Computed values

Q: What does rVV10 give for an isolated sheet of trigonal MnSbTe in P3m1, No. 156 (layer count 2)?
A: The magnetic moment is 0.92 μB per atom.

Task: estimate the DFT-PBEsol result for the (010) surface of Hg3Zn2SeTe4 in Imm2 (4.4 Å film).
Answer: electron affinity 3.73 eV